Simulation summary

Task: estimate the r2SCAN result for TbAl2Ge2 (space group P-3m1, #164).
Answer: mass density 5.74 g/cc, energy relative to competing phases -49 meV per atom and electronic DOS g(E_F) 0.28 per eV per atom

Task: estimate the optB86b-vdW result for LiB2C2 (space group P-3m1).
Answer: mass density 2.12 g/cc, energy relative to competing phases 244 meV per atom and electronic DOS g(E_F) 0.24 per eV per atom